Computed values

α-cristobalite SiO2(101) with 4.9 single silanols per nm², V atom (in Cl2OV; bonded to O and 2 Cl, and to O of the surface) of the adsorbed product of the step O-H* + VOCl3 → O-VOCl2* + HCl, coverage 0.61 per nm²
functional: r2SCAN ΔSCF on r2SCAN+rVV10 geometries
remark: not checked against measurements; the product may have lower forms; less sure for a transition metal in a compound
initial-state part of the V 2p3/2 shift (relative to V bonded to O and 3 Cl in gaseous VOCl3): 0.18 eV